Computed values

1. ZrSc$_3$Ir$_6$In$_4$ (space group No. 6): r²SCAN average distance d$_{avg}$ from Sc to the 11 nearest atoms 2.949 angstrom, average distance d$_{avg}$ from Zr to the 11 nearest atoms 2.989 angstrom